compound; space group; system; functional; C_Q(⁶⁷Zn) [MHz]; net unpaired spin inside the atomic Voronoi polyhedron [electrons]
wurtzite zinc(II) oxide; No. 186; point defect As_{O}, charge +1, spin 1, about C1 symmetry, nucleus: Zn with 3 O at 1.93 to 1.94 Å and 1 As at 2.47 Å, 2.47 Å from the atom with the most spin; PBEsol on HSE06 geometries; 38.1; 0.087